First-principles data

Compound; Case; Method; Kinetic energy of the HfS along the normal (at 106.32 fs) [eV]; Kinetic energy of the HfS along the normal (at 127.17 fs) [eV]; Kinetic energy of the HfS along the normal (at 151.03 fs) [eV]; Kinetic energy of the HfS along the normal (at 178.03 fs) [eV]; Kinetic energy of the HfS along the normal (at 211.03 fs) [eV]; Kinetic energy of the HfS along the normal (at 253.03 fs) [eV]
reconstruction of clean monoclinic HfO2(001) in which S was then put in place of O at 11.4 per nm²; recoil ejection of HfS from the surface, E_kick = 19.54 eV away from the surface along its normal, on HfS as a whole incl. bridging ligands, single run, 2 Hf-O, 4 Hf-S and 2 S-Hf anchoring bonds, Hf 1.36 Å below the topmost atom, 1.06 nm² cell, 0 K; r²SCAN molecular dynamics; 7.12; 5.31; 3.92; 2.86; 1.94; 1.35